Simulation summary

According to PET-OMAD-S (machine-learned potential), trigonal B2 In1 P2 Sb1 (space group P3m1) has an elastic tensor component C$_{44}$ of 45.49 GPa, a polycrystalline Poisson's ratio ν (Hill average) of 0.274, a Vickers hardness (empirical model) of 7.323 GPa, a polycrystalline longitudinal sound velocity of 5.596 km/s, a transverse elastic wave velocity in the polycrystal of 3.124 km/s and an elastic-constant Debye temperature T$_{D}$ of 396.4 K.